DFT results

[PET-OMat-S (machine-learned potential)] Cr8B3C (C2): energy of formation = -0.3 eV per atom
[AM05] Ta3V2S8 (C2/m) (remark: doubtful: it includes the strain energy of another functional's geometry): energy of formation = -1.0 eV per atom
[PBEsol] TaSiC2 (Cm): energy of formation = 0.0 eV per atom
[r2SCAN+D4] InAl2As3 (Cc): energy of formation = -0.5 eV per atom
[r2SCAN] Sc5C (R-3m): energy of formation = -0.3 eV per atom
[r2SCAN+D3(BJ)-ATM] Hf2Zr2S5Te3 (Pm), sheet, 1 layer: energy of formation = -1.5 eV per atom
[PBEsol+SOC] Pb3Sn2Se2Te3 (C2/m) (remark: doubtful: it includes the strain energy of another functional's geometry): energy of formation = -0.4 eV per atom
[r2SCAN] Zr4RuRh (P4/mmm): energy of formation = -0.5 eV per atom